NbCuAl (Imma); HSE12s; density of states N(E) averaged over approximately EF ± 0.2 eV 0.422 states/eV per atom